Compound & Space group & Case & Functional & Remark & Result \\
\hline
orthorhombic YSc$_2$N$_3$ (100) surface & No. 63 & 11.4 Å film & TASK & - & theoretical electronic band gap 1.77 eV \\
hexagonal graphite (carbon) & - & substitutional Cl (site 1 of 2), 1 in 48 & PET-MAD-S 1.6 (machine-learned potential) & doubtful: it includes the strain energy of another functional's geometry & substitution energy 9.24 eV \\
VMnFeGa & F-43m & (110) surface, 4.0 Å film & r²SCAN+rVV10 & doubtful & magnetic moment 0.85 μB/atom \\
SnGe5 & P21/m & (001) surface, 10.1 Å film, hydrogen-capped & r²SCAN+rVV10 & - & IP 4.52 eV \\